pristine iridium (111) substrate, Br atom (bonded to 2 Ir of the surface; one of 2 alike) of reacted SiBr4 (split into Br2Si (on Ir) and 2 × Br (on Ir)), θ = 0.98 nm⁻²
functional: r2SCAN+rVV10
remark: other products may be lower
shortest Br–Ir bond length to the surface: 2.57 Å
Br-Ir bond length to surface (max): 2.58 Å
height z (z = 0 at the top heavy atom of the adsorbate-free surface): 2.2 Å